DFT-r2SCAN predicts that YSc<sub>2</sub>Pt<sub>6</sub>Pd<sub>3</sub> [C2/m] has a volume of 16.2 Å³ per atom.

DFT-r2SCAN predicts that ordered Al<sub>0.5</sub>In<sub>0.5</sub>Te [Cm] has a density of states within about 0.4 eV of the Fermi level of 0.184 states/eV per atom.

DFT-HSE06 predicts that ordered AlP<sub>0.5</sub>Sb<sub>0.5</sub> [Pmc2<sub>1</sub>] (+2.4% axial strain in the [001] direction) has a calculated band gap of 1.48 eV.

PET-OMat-S (machine-learned potential) gives kesterite AgCuZnSnSe<sub>4</sub> an energy of formation of -0.37 eV per atom.

sX-LDA gives Cs<sub>2</sub>PdH<sub>6</sub> [Fm-3m] a calculated band gap of 3.63 eV.

SCAN gives BaZn2Ge2 [Fmmm] a density of states within about 0.2 eV of the Fermi level of 0.200 states/eV per atom.

DFT-r2SCAN gives Pd2AuAl3 [P4/mmm] a density of states within about 0.2 eV of the Fermi level of 0.247 states/eV per atom, a Drude plasma energy (mean over directions) of 7.753 eV, a Drude plasma energy (in the basal plane) of 7.943 eV, a Drude plasma energy (along c) of 7.357 eV, a resistivity times mean free path, ρλ (mean over directions) of 9.901 10⁻¹⁶ Ω m² and a resistivity times mean free path, ρλ (in the basal plane) of 9.579 10⁻¹⁶ Ω m².

mTASK predicts that ordered Ga<sub>0.2</sub>Al<sub>0.8</sub>N [R3m] (under 2 GPa) has a calculated band gap of 4.27 eV.

DFT-PBEsol gives BaScHg<sub>2</sub>Al<sub>2</sub> [P-3m1] an elastic constant C33 of 84.79 GPa, an elastic constant C44 of 29.03 GPa, a Poisson's ratio (Hill average) of 0.241, a longitudinal speed of sound in a polycrystal of 3.830 km/s, a transverse speed of sound in a polycrystal of 2.237 km/s and an elastic Debye temperature of 254.6 K.

vdW-DF3-opt2 predicts that Sc<sub>2</sub>ZrPdCu<sub>2</sub>Al<sub>3</sub> [Amm2] has a volume of 16.8 Å³ per atom.

PET-OMAD-S (machine-learned potential) predicts that ordered W<sub>0.8</sub>Mo<sub>0.2</sub> [Fmmm] (+1.6% axial strain in the [010] direction) has a lowest optical phonon at the zone centre (negative if imaginary) of 72.94 cm⁻¹.

DFT-PBEsol gives Hg3PI3 [Pm] a bulk modulus of 17 GPa.

MACE-MPA-0+D3(BJ) (machine-learned potential) gives monoclinic germanium arsenide a volume of 23.2 Å³ per atom.

DFT-HSE06 predicts that Ca₂LaRuO₆ [No. 2] (same cell size and shape as Ba₂LaRuO₆) has a largest spin moment on one atom of 1.974 μB.

PET-MAD-S 1.6 (machine-learned potential) gives ordered In<sub>0.5</sub>Ga<sub>0.5</sub>Bi [Pmm2] a bulk modulus of 45 GPa.

HISS predicts that TiSiC<sub>2</sub> [R3m] ((0001) plane strained biaxially by +1%) has a calculated smallest direct gap of 2.301 eV, an energy relative to the unstrained cell of 3.256 meV/atom and a mean in-plane stress, positive in tension of 4.465 GPa.